DFT results

Formula & Space group & Functional & Magnetic moment [μB per atom] \\
\hline
CrPdNi$_{6}$ & P4/mmm, tetragonal & optPBE-vdW & 0.00 \\